Simulation summary

r2SCAN+D3(BJ) predicts that zirconium substituting for tungsten (site 2 of 2) in W<sub>2</sub>TiMoSe<sub>8</sub> (Cm) (1 in 4) has a unit cell dimension a of 26.32 angstrom, a unit-cell parameter b of 3.384 angstrom, a lattice parameter c of 5.899 angstrom, an average distance from the dopant site to its 6 nearest neighbors of 2.631 angstrom and a relative change in volume per atom of 2.659 %.

r2SCAN gives BaSrZn2 (R3m) a unit cell dimension a of 4.594 angstrom and a lattice parameter c of 24.41 angstrom.